Task: estimate the r2SCAN ΔSCF on r2SCAN+rVV10 geometries result for a surface Ti atom (bonded to 5 N, and to Si of the adsorbate; 0.1 Å below the adsorbate-free surface's top heavy atom) beside reacted SiCl4 (split into Cl3Si (on Ti) and Cl (on Ti)) on pristine TiN (100) facet (coverage 0.86 per nm²) (remark: its lab check passed, but had no case like this; its calibration, in a metal, may not carry over; other products may be lower).
Answer: core-level Ti 2p3/2 binding energy (from the Fermi level, calibrated to one measured line) 454.77 eV